Calculated properties

DFT-PBEsol run on face-centered cubic Co, (311) face, 13.8 Å film finished: spin polarization P close to the Fermi level = -73.47 %, max. atomic spin moment ms = 1.890 μ_B
DFT-PBE run on L12 PtNi3 [Pm-3m, no. 221], (111) face, 10.6 Å film finished: spin polarization P close to the Fermi level = -72.09 %, max. atomic spin moment ms = 0.801 μ_B
DFT-PBE run on TaAl12, (001) film, about 8 Å thick, with Ti for the outermost Al finished: spin polarization P close to the Fermi level = 19.35 %, max. atomic spin moment ms = 0.476 μ_B
DFT-PBE run on B2 AlRu, Mn_Ru center, 1 in 16 finished: spin polarization P close to the Fermi level = 1.17 %
DFT-PBEsol run on NdB6 [Pm-3m, no. 221], neutral Vac_B center, 28-atom cell finished: spin polarization P close to the Fermi level = 83.83 %, total spin magnetic moment of the cell = 13.27 μ_B, max. atomic spin moment ms = 3.057 μ_B
DFT-PBE run on RuCo2 [P-3m1], (0001) surface, 6.2 Å film finished: spin polarization P close to the Fermi level = -24.48 %, max. atomic spin moment ms = 1.420 μ_B
DFT-PBEsol run on Heusler VMn2Al (remark: doubtful: the average over energy may be far from the value at the Fermi level itself, and can even change the other way) finished: spin polarization P close to the Fermi level = -75.82 %
DFT-r2SCAN run on L21 VCo2Al, neutral Va_Co center, 32-atom cell (remark: doubtful: the average over energy may be far from the value at the Fermi level itself, and can even change the other way) finished: spin polarization P close to the Fermi level = 73.47 %
DFT-PBEsol run on NiCu [C2/m, no. 12], (110) face, 4.7 Å film (remark: doubtful) finished: spin polarization P close to the Fermi level = -73.03 %
DFT-r2SCAN run on full-Heusler Co2CrSi, Ga_Si center, 1 in 8 (remark: doubtful: the average over energy may be far from the value at the Fermi level itself, and can even change the other way) finished: spin polarization P close to the Fermi level = 96.17 %
DFT-PBEsol run on L10 NiFe [P4/mmm], (110) surface, 10.7 Å film (remark: doubtful) finished: spin polarization P close to the Fermi level = -73.83 %
DFT (LDA) run on TiCrTe4 [C2/m, no. 12], isolated sheet, 1 layer (remark: doubtful) finished: spin polarization P close to the Fermi level = 32.74 %
BLYP run on PtNiCu2 [Cm, no. 8], (010) face, 5.3 Å film (remark: doubtful) finished: spin polarization P close to the Fermi level = -67.40 %
SCAN run on TaNbCo4 [F-43m] (remark: doubtful: the average over energy may be far from the value at the Fermi level itself, and can even change the other way) finished: spin polarization P close to the Fermi level = 14.84 %
DFT-PBEsol run on LiAg, thin (110)-oriented layer, about 13 Å thick, with Ti for the outermost Li finished: spin polarization P close to the Fermi level = 19.30 %, max. atomic spin moment ms = 0.462 μ_B
DFT (LDA) run on Cu, thin (110)-oriented layer, about 10 Å thick, with Fe for the outermost Cu finished: spin polarization P close to the Fermi level = -58.62 %, max. atomic spin moment ms = 2.949 μ_B